Simulation summary

We ran SCAN on anatase-type ZrO2 in I4_1/amd (remark: doubtful: it includes the strain energy of another functional's geometry) and found that its total energy with respect to the P21/c structure is 52.92 meV/atom.

When rutile GeO2 is calculated with PBEsol, the total energy with respect to the P21/c structure is -94.51 meV/atom.

We ran optB88-vdW on TaNO in I41md and found that its total energy with respect to the P21/c structure is 90.60 meV/atom.